ωB97M-V//ωB97X-D3(BJ) predicts that the gas-phase dissociation AlMePh⁻ → AlMe + Ph⁻ (remark: not checked against measurements) has a ΔE of dissociation at 0 K of 2.28 eV.
r²SCAN+rVV10 predicts that the (001) surface of Pca2_1 ZrO2 (polar axis c, with water at a chemical potential of -1.5 eV from a free molecule's energy at 0 K, lowest termination found, mean of both sides, with H⁺ taken off on the polarization's positive face and H⁺ added on its negative one) (remark: this method missed its lab check) has a surface energy of 1.61 J/m².
GGA-PBEsol predicts that Sb on Al's site in zinc-blende AlAs (F-43m) (neutral) (remark: from a small supercell, whose images affect the defect strongly) has a Sb self-force constant (same in all directions) of 8.1 eV/Å².
HSE06-D3(BJ)//r²SCAN+rVV10 predicts that the etch step *Ga + *OH + HF(g) + HF(g) → *Ga-F + HF(g) + H2O(g) (HF turning OH into H2O, with a second HF as the proton's relay, with its F going to Ga) on amorphous InGaZnO4 (6.9 OH/nm²) (1.16 nm² cell) (remark: not checked against measurements; one patch of a glass that a learned potential made; the surface is metastable, as it has a lower form) has a reaction energy ΔE = E(separated products) − E(separated reactants) of -0.34 eV and a reaction energy from the separated reactants to the separated products, at the best site found of -0.36 eV.